Formula  Case  Theory  Remark  Result
clean TiN(100)  reaction Mo(PhEt)2 → C16H19Mo* + H* (by C-H scission, with the H going to the surface's N; Mo(PhEt)2 = bis(ethylbenzene)molybdenum), surface cell area 1.16 nm²  r2SCAN+rVV10  not checked against measurements; a structure isn't fully relaxed  energy of the adsorbed products relative to the separated reactants -0.38 eV
the reaction Co(C2H5)Cl* → CoCl* + C2H5* on Al/Co-terminated CoAl(110)  -  optB88-vdW//rev-vdW-DF2  this method puts whole depositions too far uphill; the program warned about an electronic state  reaction energy for separately adsorbed reactants and products -0.23 eV
amorphous SiO₂ with 4.1 OH per 100 Å² of surface  reaction O-H* + HfCp(NMe2)3 → O-Hf(C5H5)(NMe2)2* + HNMe2 (HfCp(NMe2)3 = (cyclopentadienyl)tris(dimethylamido)hafnium) at a full inhibitor layer of methanesulfonic acid (bound by MeSO3H + OH* → CH3SO3* + H2O; 3.4 per nm²), surface cell area 1.45 nm²  ωB97M-V//r2SCAN+rVV10  not checked against measurements; a spectator ligand has slipped on or left its metal; one patch of a glass that a learned potential made; the slab has a lower form  energy of the adsorbed products relative to the separated reactants 0.33 eV; reaction energy from the separated reactants to the separated products 1.08 eV
the reaction CHCOH* → CCOH* + H* on Cu(111)  -  optB88-vdW//rev-vdW-DF2  not checked against measurements  reaction energy for separately adsorbed reactants and products 0.84 eV